Computed values

amorphous Al2O3 with 7.2 OH per nm², Si atom (in C3H9Si; bonded to 3 C, and to O of the surface) of the adsorbed product of the step O-H* + SiMe3(NMe2) → O-SiMe3* + HNMe2, coverage 0.90 per nm²
functional: HSE06 ΔSCF on r2SCAN+rVV10 geometries
remark: its lab check passed, but had no case like this; one small patch, and a learned potential made the glass; the surface is metastable, as it has a lower form; the product may have lower forms
Si 2p3/2 binding energy (referenced to the vacuum level of the adsorbate-free surface, calibrated to one measured line): 105.24 eV

adsorbate-free W (110) facet, Si atom (in H7NSi3; bonded to 2 H and N, and to 2 W of the surface; Si-N 1.82 Å, Si-surface W 2.53 to 2.65 Å) of reacted trisilylamine (split into H8NSi3 (on W) and H (on W)), coverage 0.88 per nm²
functional: PBEsol ΔSCF on r2SCAN+rVV10 geometries
remark: its lab check passed, but had no case like this; other products may be lower
Si 2p3/2 core-level binding energy relative to E_F (calibrated against one experimental peak): 100.58 eV

α-cristobalite SiO2(101) with 2.4 OSiMe3 and 2.4 OH per nm², Si atom (in F3Si; bonded to 3 F, and to C of the surface) of reacted SiF4 (split into CH3F3Si (with CH3 from the slab, with no bond to the surface) and F (on Si)), coverage 0.61 per nm²
functional: PBEsol ΔSCF on r2SCAN+rVV10 geometries
remark: its lab check passed, but had no case like this; one of several forms of this termination; other products may be lower
Si 2p3/2 binding energy (referenced to the vacuum level of the adsorbate-free surface, calibrated to one measured line): 108.53 eV
Si 2p3/2 CLS relative to the substrate component: 0.95 eV

adsorbate-free CoSi₂(111) cut to expose an intact Si-Co-Si sandwich layer, surface Si atom (bonded to 3 Co and 2 Si, and to N of the adsorbate; level with the adsorbate-free surface's top heavy atom) beside reacted trisilylamine (split into H7NSi3 (on Co and Si), H (on Co) and H (on Co and Si)), coverage 0.91 per nm²
functional: PBEsol ΔSCF on r2SCAN+rVV10 geometries
remark: its lab check passed, but had no case like this; other products may be lower
Si 2p3/2 core-level binding energy relative to E_F (calibrated against one experimental peak): 99.97 eV
Si 2p3/2 CLS relative to the substrate component: 0.40 eV

hydrogen-passivated Si₀.₅Ge₀.₅(100)-2×1 surface (one H on each dimer atom), surface Si atom (bonded to H, Si and Ge, and to C of the adsorbate; level with the adsorbate-free surface's top heavy atom) beside reacted GaMe3 (split into C2H6Ga (on Ge) and CH3 (on Si)), coverage 0.82 per nm²
functional: r2SCAN ΔSCF on r2SCAN+rVV10 geometries
remark: its lab check passed, but had no case like this; one random arrangement of the alloy; other products may be lower
Si 2p3/2 binding energy (referenced to the vacuum level of the adsorbate-free surface, calibrated to one measured line): 104.42 eV
Si 2p3/2 CLS relative to the substrate component: 0.46 eV
initial-state Si 2p3/2 chemical shift referenced to the substrate signal: -0.02 eV
final-state contribution to the Si 2p3/2 core-level shift relative to the substrate peak: 0.48 eV

Mo(110) with one threefold-site O atom per two top-layer Mo atoms (2×1 periodicity), Si atom (in Cl2HSi; bonded to H and 2 Cl, and to O of the surface) of reacted SiHCl3 (split into Cl2HSi (on O) and Cl (on Mo)), coverage 0.89 per nm²
functional: r2SCAN ΔSCF on r2SCAN+rVV10 geometries
remark: its lab check passed, but had no case like this; other products may be lower
Si 2p3/2 core-level binding energy relative to E_F (calibrated against one experimental peak): 102.85 eV

clean RuAl(110) surface, Si atom (in C6H18N3Si; bonded to 3 N, and to Ru of the surface) of reacted SiH(NMe2)3 (split into C6H18N3Si (on Ru) and H (on Ru)), coverage 1.00 per nm²
functional: PBEsol ΔSCF on r2SCAN+rVV10 geometries
remark: its lab check passed, but had no case like this; other products may be lower
Si 2p3/2 core-level binding energy relative to E_F (calibrated against one experimental peak): 100.49 eV

adsorbate-free Ir (111) facet, Si atom (bonded to 4 Cl, and to Ir of the surface) of intact adsorbed SiCl4, coverage 0.98 per nm²
functional: PBEsol ΔSCF on r2SCAN+rVV10 geometries
remark: its lab check passed, but had no case like this; at best metastable, as a reacted form is lower
Si 2p3/2 core-level binding energy relative to E_F (calibrated against one experimental peak): 101.42 eV

adsorbate-free Rh (111) facet, Si atom (bonded to 3 C and Cl) of intact adsorbed SiMe3Cl, coverage 1.01 per nm²
functional: RPBE ΔSCF on r2SCAN+rVV10 geometries
remark: its lab check passed, but had no case like this; at best metastable, as a reacted form is lower
Si 2p3/2 core-level binding energy relative to E_F (calibrated against one experimental peak): 101.12 eV

clean NiAl(110) surface, Si atom (bonded to 2 F, and to 2 Ni of the surface) of intact adsorbed SiF2, coverage 1.08 per nm²
functional: r2SCAN ΔSCF on r2SCAN+rVV10 geometries
remark: its lab check passed, but had no case like this
Si 2p3/2 core-level binding energy relative to E_F (calibrated against one experimental peak): 100.92 eV

Si(111) slab with every first-layer Si singly terminated by Cl, surface Si atom (bonded to 4 Si; 2.8 Å below the surface's top heavy atom; one of 9 alike)
functional: HSE06 ΔSCF on r2SCAN+rVV10 geometries
Si 2p3/2 BE (vs. E_vac, one-point calibration to experiment): 105.06 eV
Si 2p3/2 CLS relative to the substrate component: -0.17 eV

Ru(0001) with a quarter monolayer of atomic oxygen adsorbed at hcp hollows in a (2×2) arrangement, Si atom (in C3H9Si; bonded to 3 C, and to O of the surface) of reacted SiMe3Cl (split into C3H9Si (on O) and Cl (on Ru)), coverage 0.99 per nm²
functional: r2SCAN ΔSCF on r2SCAN+rVV10 geometries
remark: its lab check passed, but had no case like this; other products may be lower
Si 2p3/2 core-level binding energy relative to E_F (calibrated against one experimental peak): 100.40 eV